When half-Heusler HfRhAs is calculated with r2SCAN (remark: signs depend on the cell's orientation), the piezoelectric constant e14 is 0.27 C/m2.
When BaAs in #189 is calculated with r²SCAN+rVV10 and r²SCAN (remark: signs depend on the cell's orientation), the piezoelectric constant e11 is -0.08 C/m2.
When Sr3FeMoO7 in #107 is calculated with r²SCAN+U and PBEsol+U (remark: signs depend on the cell's orientation), the piezoelectric constant e15 is 2.22 C/m2, the piezoelectric constant e31 is 0.00 C/m2 and the piezoelectric constant e33 is -1.29 C/m2.
We ran r²SCAN+rVV10 and r²SCAN on Rb2HgSnTe4 in I-42m (remark: signs depend on the cell's orientation) and found that its piezoelectric constant e14 is 0.13 C/m2 and its piezoelectric constant e36 is 0.06 C/m2.